First-principles data

formula; space group; case; method; remark; isotropic ⁷⁵As hyperfine coupling a [MHz]; axial ⁷⁵As hyperfine coupling b (A∥ = a + 2b) [MHz]
zinc-blende GaAs; F-43m; Sn on Ga's site next to a vacancy of Ga, charge -1, spin 1/2, about C1 symmetry, nucleus: As with 4 Ga at 2.45 to 2.48 Å, 4.07 Å from the atom with the most spin, the higher in isotropic coupling's size of 2 such; HSE06; "probably depends on the cell's size; sensitive to the k-mesh; the isotropic part lacks core polarization; in a test radical the isotropic part was over 25% off the all-electron value"; 22.0; 19.1